Simulation summary

r2SCAN gives a Ga atom (bonded to 4 O; 2.54 Å from the defect) at an O vacancy holding one H (charge -1; as H on metal; the missing O was bonded to 1 In and 2 Ga; nearest metals Ga at 1.4 Å, Ga at 1.6 Å, In at 2.4 Å, Ga at 2.8 Å and Ga at 3.4 Å) in amorphous In-Ga-O with In:Ga = 1:5 (remark: such values missed their lab check; a learned potential made the glass; metals trap two of the electrons, and in HSE06 such forms are almost never as stable as charge +1) a gallium-71 quadrupolar coupling C_Q of 21.7 MHz and a quadrupole asymmetry parameter η of 0.85.
harmonic transition-state theory on r²SCAN+rVV10//rev-vdW-DF2 gives the dissociation of adsorbed IrF6 into adsorbed IrF5 and F on CO-precovered Ir(211) (7.3 CO per nm²) (cell cross-section 1.09 nm^2) (remark: the same calculation in rev-vdW-DF2 missed its lab check on clean surfaces' barriers; the layer has a lower arrangement that the search missed; the barrier may be too high, as the path starts above the reactants' lowest state; the layer rearranges into a higher form than its reference, and a lower one may exist; any barrier to entering the layer is left out; may be too fast, as any rise to the separated fragments isn't counted) a log10 of the reactive sticking coefficient at 300 °C, neglecting site blocking by the layer of 0.0.
r²SCAN+rVV10 with HSE06 band edges gives strontium on the antimony site (Sr_Sb) in BiSbTe3 [P2/m] (chemically ordered alloy) (remark: this method missed its lab check) a highest stable charge state of 0.00 e and a lowest stable defect charge state of -1 e.
HISS gives missing O atom near the interface of amorphous La2O3 with amorphous HfO2 (a-La2O3 side, 4.9 Å from interface 1, site with 4 La nearest neighbors) (remark: one site in one model; the same calculation in HSE06 missed its lab check) a U_eff (q = -1) of 0.19 eV.
r²SCAN+rVV10 gives a gain peak (mostly the antisymmetric C-H stretch of CH3 bonded to N; the lower in wavenumber of 2 such) in the infrared difference spectrum (after less before, reacting groups only, field normal to the surface, 20 cm-1 line width) of the step SiMe3(NMe2) → SiMe3* + NMe2* on bare InP(110) surface (supercell cross-section 1.5 nm²) (remark: the product may have lower forms) a band position (harmonic approximation) of 2934 cm-1.
HSE06 predicts that V_Si + 3 H near the Si2N2O/Si(001) interface (3.5 Å deep in Si, measured from interface 1) (remark: one site in one model; a nearby site is lower; a lower state of another sort isn't counted; a broken-symmetry spin state; an unsure charge correction; not checked against measurements) has a −ΔE for the capture of 3 free H atoms, with q = +2 before and after capture of 11.54 eV and a −ΔE for the capture of 3 free H atoms, with q = -1 before and after capture of 9.65 eV.
optB88-vdW//rev-vdW-DF2 gives the surface step IrCl(CO)3(ads) → IrCl(CO)2(ads) + CO(ads) on Al/Ir-terminated IrAl(110) with a preadsorbed CH3CH(CH2)CH3 coverage of 2.0 nm⁻² (cell cross-section 1.02 nm^2) (remark: the same calculation in rev-vdW-DF2 missed its lab check on clean surfaces' barriers; a bond is so stretched that an adsorbate may be little more than its pieces; an adsorbed state may be short-lived; it may split as it lands; further bonds break past the saddle) an activation barrier relative to the adsorbed reactant of 0.35 eV.
HSE06 predicts that the beryllium interstitial (Be_i) in anatase titanium dioxide [I4_1/amd] (in the most stable geometry along its diffusion pathway) (remark: not checked against measurements) has a V_rel (q = +2, E_F = VBM) of 4.5 Å3 and a relaxation volume for q = +2, E_F at the CBM of 4.1 Å3.
DD-r²SCAN gives the complex formed by vanadium on the silicon site and antisite carbon on the silicon sublattice in 4H-silicon carbide (charge-state-specific ground-state geometry) (remark: not checked against measurements) a lowest eigenvalue of the elastic dipole tensor in charge state -1, with the Fermi level at the VBM (positive for lattice expansion) of -7.7 eV, a middle of the three eigenvalues of the elastic dipole P, charge state q = -1, Fermi level pinned at the VBM, P > 0 for expansion of -5.9 eV and a largest elastic dipole eigenvalue at charge -1, Fermi energy at the valence-band maximum (positive if the lattice expands) of -3.1 eV.
ωB97M-V/SMD//B3LYP-D4 predicts that the breaking of the Mo-O bond in a cluster model of MoO3, MoO2(OH)-OMoO2OH, on reaction with HF in the aqueous phase (4 additional explicit waters, etchant concentration 1 mol/L, via initial coordination of the entering group to the metal) (remark: this method missed its lab check; the metal has fewer neighbors than in many solids, so may react far more easily than its film; the metal may hold too few waters; ωB97M-V's barriers on metals are below measured ones; forms with a further bridge, which can be much lower, were left out) has a gas-phase electronic energy term in the Gibbs free energy barrier ΔG‡ at 25 °C of 93.6 kJ/mol, an implicit solvation term in ΔG‡ (25 °C) of -32.2 kJ/mol, a zero-point energy contribution to the Gibbs free energy of activation at 25 °C of -8.0 kJ/mol, a thermal enthalpy contribution to the Gibbs free energy of activation at 25 °C of -2.4 kJ/mol and a −TΔS contribution to ΔG‡ at 25 °C of 4.1 kJ/mol.
r²SCAN+rVV10//rev-vdW-DF2 predicts that the elementary step CCO* → C2* + O* on O-covered Mo(321) with 18.9 preadsorbed O atoms per nm² (cell cross-section 1.11 nm^2) (remark: the same calculation in rev-vdW-DF2 missed its lab check on clean surfaces' barriers; the surface itself rearranges; the layer rearranges into a lower form than its reference; an adsorbed state may be short-lived; the layer has a lower arrangement that the search missed; the barrier may be too high, as the path starts above the reactants' lowest state; counts from the reactant's rearranged layer; the top may be too high, as its layer is in a higher form than the reactant's; may include a further rebuilding of the surface) has an activation barrier relative to the adsorbed reactant of 3.39 eV.
DD-r²SCAN gives Li on Ga's site next to Sc on Ga's site in wurtzite GaN [P63mc] (net spin 2 μB at charge 0 and 1 μB at charge -1) (remark: the spin is unsure; such values missed their lab check) an effective mode energy in charge state 0, one-dimensional 0/-1 configuration coordinate of 36 meV, an E(q = -1, R_eq of q = 0) − E(q = -1, R_eq of q = -1) of 0.74 eV, a Huang-Rhys parameter for charge state -1, from the relaxed geometry of charge state 0 of 16, an effective mode energy in charge state -1, one-dimensional 0/-1 configuration coordinate of 43 meV and a PL FWHM (0 K, electron capture, initial charge 0) of 0.42 eV.